DFT results

* Pt in Fm-3m, open step along [11-2] on the (111) surface, unreconstructed, one layer high, from the vicinal (465) surface with terraces 13.8 Å wide: RPBE on rescaled PBEsol geometries (remark: the same calculation in r2SCAN+rVV10 missed its lab check) step formation energy E_step per unit cell along the step 471 meV, step energy per unit length 96.3 meV/Å
* Rh in Fm-3m, step edge parallel to [1-10] between (110) terraces, vicinal model: unreconstructed (3 3 -1), single-height steps, terrace width = 5.7 Å: LDA on rescaled PBEsol geometries (remark: the same calculation in r2SCAN+rVV10 missed its lab check; not converged with the slab's thickness or the k-mesh) step formation energy E_step per unit cell along the step 6 meV, step energy per unit length 2.2 meV/Å
* NiSi2, open step along [11-2] on the (111) surface, fluorite structure, unreconstructed, terrace ending in a whole Si-Ni-Si layer, one layer high, from the vicinal (375) surface with terraces 9.5 Å wide, second lowest-energy edge termination in PBEsol at midway chemical potentials, whose least coordinated atom is Si with 5 neighbours, stoichiometric: LDA on rescaled PBEsol geometries (remark: the same calculation in r2SCAN+rVV10 missed its lab check) step formation energy E_step per unit cell along the step 1251 meV, step energy per unit length 190.5 meV/Å
* TiN in Fm-3m, close-packed B-type step (triangular microfacet) on the Ti-terminated (111) surface, (553) vicinal, 11.2 Å terraces, step height 1 layer, no reconstruction, 2nd-lowest-energy edge termination (PBEsol, midpoint μ), min. CN = 2 at Ti, N deficit 0.33 atoms/period vs bulk + terraces: r2SCAN+rVV10 on rescaled PBEsol geometries (remark: this method missed its lab check; run without spin, though a magnetic state lies lower; the unreconstructed terrace may be unstable against steps) E_step per period (μ halfway between the pure-element limits) 873 meV, step energy per unit length at chemical potentials midway between the pure-element limits 291.6 meV/Å, step formation energy per period in the Ti-rich limit (μ_Ti of pure Ti) 191 meV, step formation energy per period in the N-rich limit (μ_N of pure N) 1555 meV